When skutterudite CoAs3 (space group Im-3) is calculated with PET-MAD, harmonic, on a structure that the potential relaxed and DFT didn't (remark: without LO-TO splitting), the top optical phonon is 303 cm⁻¹. When chalcostibite CuSbS2 (space group Pnma) is calculated with PBE+D3, the computed band gap is 0.68 eV. Experiment gives it a band gap of 1.5 eV.